Calculations on LaYSb2O8 in I-4 with r2SCAN yield a conduction-band effective mass of 0.47 mₑ.
With r2SCAN, we obtain for orthorhombic RbK2AgF4 in Cmcm a conduction-band effective mass of 0.67 mₑ.
Calculations on C14H10BrMnN2O3S in P-1 with r²SCAN+rVV10 yield a conduction-band effective mass of 5.10 mₑ.
Calculations on hexagonal ordered LaI1.5Cl1.5 in P-6 with r²SCAN+rVV10 yield a conduction-band effective mass of 5.20 mₑ.
Calculations on orthorhombic Cs2CuAs in Cmcm with r²SCAN+rVV10 yield a conduction-band effective mass of 0.42 mₑ.
Calculations on CaTi2WO8 in C2/m with r2SCAN yield a conduction-band effective mass of 1.60 mₑ.
With r2SCAN, we obtain for cryolite-type Na3AlH6 a conduction-band effective mass of 0.45 mₑ.
Calculations on Ca3MgO4 in P4/mmm with r2SCAN yield a conduction-band effective mass of 0.67 mₑ.
With r²SCAN+U+rVV10, we obtain for monoclinic C2H9Cl2NNiO4 in P21 a conduction-band effective mass of 26.00 mₑ.
Calculations on trigonal CsGaCr2O8 in P-3m1 with r2SCAN yield a conduction-band effective mass of 6.20 mₑ.
Calculations on monoclinic PrMoO4 in C2/c with r²SCAN+U yield a conduction-band effective mass of 1.10 mₑ.
With r2SCAN, we obtain for tetragonal NaReO4 in I41/a a conduction-band effective mass of 3.10 mₑ.
With r²SCAN+rVV10, we obtain for tetragonal K2PbCdCl6 in P4mm a conduction-band effective mass of 0.43 mₑ.
Calculations on monoclinic CuS2O5 in C2/c with r²SCAN+rVV10 yield a conduction-band effective mass of 12.00 mₑ.
Calculations on hexagonal Cu6GeWSe8 in P63mc with r2SCAN yield a conduction-band effective mass of 0.19 mₑ.
With r²SCAN+rVV10, we obtain for tetragonal Rb2TaSBr5 in I4mm a conduction-band effective mass of 1.40 mₑ.
Calculations on hexagonal BaAgAs in P-6m2 with r²SCAN+rVV10 yield a conduction-band effective mass of 0.07 mₑ.
With r²SCAN+rVV10, we obtain for monoclinic (ClF)(Cl2)2 in Cm a conduction-band effective mass of 7.80 mₑ.
With r2SCAN, we obtain for monoclinic Rb3Dy2TmO6 in C2/m a conduction-band effective mass of 0.58 mₑ.
Calculations on monoclinic Eu2SiSe4 in P21/m with r²SCAN+rVV10 yield a conduction-band effective mass of 0.50 mₑ.
With r²SCAN+rVV10, we obtain for CsLiNpTe3 in Cmcm a conduction-band effective mass of 5.20 mₑ.
With r2SCAN, we obtain for monoclinic CoCr2Se3S in Cm a conduction-band effective mass of 7.00 mₑ.
Calculations on orthorhombic BaCu2GeS4 in I222 with r2SCAN yield a conduction-band effective mass of 0.46 mₑ.
Calculations on triclinic Au2F5 in P-1 with r2SCAN yield a conduction-band effective mass of 3.10 mₑ.
With r2SCAN, we obtain for trigonal CaAs2O6 in P-31m a conduction-band effective mass of 0.49 mₑ.
With r²SCAN+U+rVV10, we obtain for MnH2Br4 in P-1 a conduction-band effective mass of 2.10 mₑ.
Calculations on triclinic C16H28Cl2F6P2Pd in P-1 with r²SCAN+rVV10 yield a conduction-band effective mass of 14.00 mₑ.
With r2SCAN, we obtain for orthorhombic Li5GaO4 in Pmmn a conduction-band effective mass of 0.55 mₑ.
Calculations on monoclinic ZnVTeO6 in C2/c with r2SCAN yield a conduction-band effective mass of 2.90 mₑ.
Calculations on monoclinic Na3Ho2ErS6 in C2/m with r2SCAN yield a conduction-band effective mass of 0.54 mₑ.
Calculations on trigonal RbDyMo2O8 in P-3m1 with r2SCAN yield a conduction-band effective mass of 1.60 mₑ.
Calculations on monoclinic Na3RhTi2S6 in C2/m with r2SCAN yield a conduction-band effective mass of 2.90 mₑ.